* KLiO (P63/mmc): r²SCAN+rVV10 EFG asymmetry parameter η at Li 0.00, ⁷Li QCC 0.694 MHz